cobalt(II) chromate (Cmcm, #63) / HSE12s / net magnetic moment μ 0.5 μB per atom
Nb2 S5 Te3 V2 (Pm, #6) / r2SCAN+D3(BJ) / net magnetic moment μ 0.3 μB per atom
(100) Fe4 Sn2 U1 surface (P4_2/mnm, #136), 10.6-Å-thick slab / LDA / net magnetic moment μ 0.6 μB per atom
(101) F8 Fe2 Mn1 surface (I-42m, #121), 13.0-Å-thick slab / LDA+U (remark: not the ground state) / net magnetic moment μ 1.4 μB per atom
(100) LuFeO3 orthoferrite surface, 8.3-Å-thick slab / PBEsol (remark: doubtful: the cells may be in different spin or electronic states, so their differences needn't come from the stated change) / net magnetic moment μ 0.6 μB per atom
(10-10) Co1 Fe1 Si1 surface (P-62m, #189), 5.1-Å-thick slab / r²SCAN / net magnetic moment μ 1.4 μB per atom
(100) Ga3 V1 surface (I4/mmm, #139), 3.7-Å-thick slab / r²SCAN / net magnetic moment μ 0.7 μB per atom
Al5 Co2 Ni2 Ru1 (P4mm, #99) / HSE12s / net magnetic moment μ 0.3 μB per atom
(010) Fe4 Ni1 Pd3 surface (C2/m, #12), 6.8-Å-thick slab / PBEsol / net magnetic moment μ 1.7 μB per atom
(110) Fe1 Ga1 Mn1 V1 surface (F-43m, #216), 8.0-Å-thick slab / PBEsol (remark: doubtful) / net magnetic moment μ 0.5 μB per atom
(100) Fe7 Ni3 surface (C2/m, #12), 18.8-Å-thick slab / PBEsol / net magnetic moment μ 1.9 μB per atom
(100) Fe4 Pd3 Pt2 surface (C2/m, #12), 8.0-Å-thick slab / r²SCAN / net magnetic moment μ 1.7 μB per atom
Cr4 Cu1 Te8 (F-43m, #216) / r²SCAN / net magnetic moment μ 0.8 μB per atom
(111) Br6 Cs2 Np1 surface (Fm-3m, #225), 6.3-Å-thick slab / PBEsol / net magnetic moment μ 0.3 μB per atom
Pt4 S3 Se7 V1 (Cm, #8), 2D form, 2 layers thick / r²SCAN / net magnetic moment μ 0.1 μB per atom
(110) Cr2 Fe1 Se4 surface (C2/m, #12), 10.2-Å-thick slab / PBEsol+SOC / net magnetic moment μ 1.0 μB per atom
(11-20) F6 Li1 Rb1 Rh1 surface (P312, #149), 10.5-Å-thick slab / HSE06 / net magnetic moment μ 0.1 μB per atom
Mn1 Mo1 O6 Te1 (P2_12_12, #18), 2D form, 1-layer-thick film / r2SCAN+rVV10 (remark: not the ground state) / net magnetic moment μ 0.6 μB per atom
(110) Fe8 Mn1 surface (I4/mmm, #139), 11.8-Å-thick slab / PBEsol / net magnetic moment μ 2.0 μB per atom
indium orthovanadate, (001)-oriented film, t ≈ 7 Å, outermost O atoms replaced with S / mTASK / net magnetic moment μ 0.1 μB per atom
Fe3Pt6MnNi2 (C2/m) / HLE17 (remark: not the ground state) / net magnetic moment μ 1.4 μB per atom
Br4 Cl2 Re1 Tl2 (C2/m, #12) / HLE16 (remark: not the ground state) / net magnetic moment μ 0.3 μB per atom
(110) Ba1 Co1 O5 Ru1 surface (C2/c, #15), 10.4-Å-thick slab / WC (remark: doubtful) / net magnetic moment μ 0.2 μB per atom
NbNi8 (I4/mmm), (100) surface, 3.7 Å film / r²SCAN / net magnetic moment μ 0.5 μB per atom